DFT results

Sr2TlO3Br [P-6m2, #187] was studied in DFT-r2SCAN, where its volume per atom equals 20.7 Å³/atom.

Ti2PbBaO6 [I4mm, #107] was studied in DFT-r2SCAN, where its formation energy equals -2.97 eV per atom.

FeLi2O3 [P31, #144] was studied in r²SCAN+U, where its volume per atom equals 8.4 Å³/atom.

Within DFT-r2SCAN, In4Sr [Pnnm, #58] is found to have a net magnetic moment μ of 0.00 μ_B/atom.

Within r²SCAN+rVV10, PdCl3 [C2/m] is found to have a formation energy of -0.62 eV per atom.

Pt2SiS4 [P4/nmm] was studied in r²SCAN+rVV10, where its formation energy equals -0.44 eV per atom.

Within r²SCAN+rVV10, FeBr2·2H2O [C2/m] is found to have a volume per atom of 13.6 Å³/atom.

Mn2FeTe3 [Pmmn] was studied in r²SCAN+rVV10, where its formation energy equals -0.36 eV per atom.

BiInO3 (bismuth indate) [Pnma, #62] was studied in DFT-HSE06, where its computed minimum direct band gap equals 3.87 eV.

Within DFT-r2SCAN, ZnNi9Ta2 [P4/mmm, #123] is found to have a net magnetic moment μ of 0.00 μ_B/atom.

Within r²SCAN+rVV10, ScCsSe2 [P63/mmc, #194] is found to have an energy to release solid Se of 3.35 eV per Se atom and a mass fraction released as Se in the first step of 7.8 %.

Within optB86b-vdW, P3O2I7 [P1, #1] is found to have a volume per atom of 37.1 Å³/atom.